DFT results

Sn2Mg2S3Se (Pmm2) / r²SCAN+SOC / E_f: -0.80 eV atom⁻¹
ZnCdO4 (P21/c) / r²SCAN+rVV10 / E_f: -0.81 eV atom⁻¹
VHfTaC3 (Imm2) / DFT-LDA / E_f: -0.68 eV atom⁻¹
MgSnF6 (R-3) / r²SCAN+D3(BJ) / E_f: -3.19 eV atom⁻¹